Calculated properties

Calculations on Be4P2Te (I-4m2) with r2SCAN+rVV10 yield a calculated band gap of 1.1 eV.